First-principles data

With HSE06, we obtain for Ru₃Ge [Fm-3m] a calculated band gap E_g of 0.00 eV.
Calculations on Pb2Bi2S5 [P-3m1] with HSE06 yield a calculated band gap E_g of 0.00 eV.
Calculations on Pt₃SSe₃Te₂ [Cm] (biaxial ε_∥ = +2%, (001) plane) with HSE06 yield a calculated band gap E_g of 0.00 eV.
With TASK, we obtain for Mg4SiGeO8 [F-43m] (+1.5% biaxial strain in the (001) plane, other dimensions held) a calculated band gap E_g of 5.76 eV.
Calculations on Hf₂Pt₂S₆TeSe [P1] with HSE06+D3(BJ) yield a calculated band gap E_g of 0.84 eV.
With r2SCAN, we obtain for Hg₂ZnTe₃ [Immm] (lattice parameters set to Cd₂ZnTe₃ values) a calculated band gap E_g of 0.00 eV.
With HSE06, we obtain for Na3AsS4 [Pmn21] a calculated band gap E_g of 3.51 eV.
With r2SCAN+D4, we obtain for C₁₈H₁₀Te₄ [P-1] (at 3 GPa) a calculated band gap E_g of 0.00 eV.